Pb2ZrTiO6 in P4mm, Pb on Zr's site, in the growth that favours it most / r²SCAN with HSE06 band edges / defect formation energy E^f for a mid-gap Fermi level 0.80 eV
GaAlSb$_2$ in P$\bar{4}$m2, antimony antisite on the aluminum site, defect formation energy minimized over growth conditions / r²SCAN+rVV10 with HSE06 band edges (remark: further charges may be stable) / defect formation energy E^f for a mid-gap Fermi level 1.40 eV
Sr$_3$ZnPtO$_6$ in R$\bar{3}$c, platinum antisite on the zinc site, defect formation energy minimized over growth conditions / r²SCAN with HSE06 band edges / defect formation energy E^f for a mid-gap Fermi level 0.32 eV
Ba2Zr7O16 in R-3, Nb on Zr's site, site 3a at 0 0 0, in the growth that favours it most / r²SCAN with HSE06 band edges / defect formation energy E^f for a mid-gap Fermi level -1.02 eV
pseudowollastonite-type BaGeO3 in C2/c, interstitial Ba, in the growth that favours it most / r²SCAN with HSE06 band edges (remark: further charges may be stable) / defect formation energy E^f for a mid-gap Fermi level 0.19 eV
PdTiO$_4$ in I4$_1$md, tantalum incorporated on the titanium sublattice, in equilibrium with the host's decomposition products / r²SCAN with HSE06 band edges (remark: further charges may be stable) / defect formation energy E^f for a mid-gap Fermi level -0.31 eV
BaSbO$_2$Cl in Cmcm, iron incorporated on the antimony sublattice, defect formation energy minimized over growth conditions / r²SCAN with HSE06 band edges / defect formation energy E^f for a mid-gap Fermi level 0.56 eV
Cd$_3$ZnO$_4$ in Pmn2$_1$, manganese incorporated on the zinc sublattice, defect formation energy minimized over growth conditions / r²SCAN with HSE06 band edges (remark: further charges may be stable) / defect formation energy E^f for a mid-gap Fermi level -1.11 eV
CaTi2O4-type magnesium aluminate, silicon incorporated on the aluminum sublattice, defect formation energy minimized over growth conditions / r²SCAN with HSE06 band edges / defect formation energy E^f for a mid-gap Fermi level 0.88 eV
SrSnO3 in Imma, Sn on Sr's site, in the growth that favours it most / r²SCAN with HSE06 band edges (remark: further charges may be stable; The perfect crystal gains by a distortion that a defect or a carrier set off in another calculation, so it is probably unstable at 0 K, and these numbers are for the undistorted form) / defect formation energy E^f for a mid-gap Fermi level -0.19 eV
Ba$_4$TiN$_4$ in P$\bar{1}$, oxygen incorporated on the nitrogen sublattice, Wyckoff 2i, x = 0.46, y = 0.18, z = 0.13, at equilibrium with the decomposition phases / r²SCAN with HSE06 band edges (remark: further charges may be stable) / defect formation energy E^f for a mid-gap Fermi level 0.26 eV
Al2O3 in Pna21, Co on Al's site, site 4a at 0.18 0.66 0.01, in the growth that favours it most / r²SCAN with HSE06 band edges / defect formation energy E^f for a mid-gap Fermi level 0.27 eV